Computed values

According to DFT-HSE06, Ag2CuAl4 intermetallic [No. 8] has a mean density of states in a window of roughly ±0.4 eV centred on EF of 0.259 states/eV per atom.
At the DFT-HSE06 level, the barium platinum boride BaPt4B4 [No. 87] shows a mean density of states in a window of roughly ±0.4 eV centred on EF of 0.174 states/eV per atom.
At the DFT-HSE06 level, the (001) facet of FePt2 intermetallic [No. 141] (thickness t = 11.5 Å) shows a theoretical VBM–CBM gap of 0.00 eV.
At the DFT-r2SCAN level, Na2LaYTeS3 [No. 6] shows a formation enthalpy of -1.98 eV atom⁻¹.
According to DFT-HSE06, a (10-10) slab of Sr2CaAg6 intermetallic (approximately 7 Å in thickness, {11-20}-oriented in the parent hexagonal frame, copper in place of the outermost silver) (remark: doubtful: the k-mesh, or the interpolation on it, may be too coarse) has an electron work function of 3.09 eV.
According to DFT-PBEsol, the barium indium nitride Ba9In4N [No. 2] has a mean density of states in a window of roughly ±0.4 eV centred on EF of 0.986 states/eV per atom.
At the DFT-r2SCAN level, a neutral copper vacancy (V_Cu) in cesium copper sulfide CsCuS [No. 63] (36-atom supercell) shows a maximum host-atom displacement of 0.281 Å.
According to DFT-PBEsol, K2PbSeTe [No. 11] has a CBM effective mass of 0.36 m_e.
According to WC, the (110) surface of LaYAgZn [P4mm] (7.7 Å film) (remark: doubtful) has a mean density of states in a window of roughly ±0.2 eV centred on EF of 1.032 states/eV per atom.
According to MGGAC, substitutional rhenium on the titanium site (Re_Ti) in ilmenite nickel titanium trioxide [No. 148] (1/8 substitution) (remark: not the ground state; doubtful) has a largest atomic spin magnetic moment of 1.682 Bohr magnetons.
At the DFT-PBEsol level, Cd5STeSe3 [No. 6] shows a mean atomic volume of 28.6 A^3/atom.
At the LAK level, a neutral cadmium vacancy (V_Cd) (site 1 of 3) in MgCdSSe [No. 156] (relative to the pure elements, supercell of 48 atoms) (remark: doubtful: it includes the strain energy of another functional's geometry) shows an E_f of 4.01 eV.